According to SCAN, Zr4Co7Ge6 in Im-3m has an electronic DOS in a window of about ±0.4 eV centered on the Fermi energy of 0.458 states/eV per atom.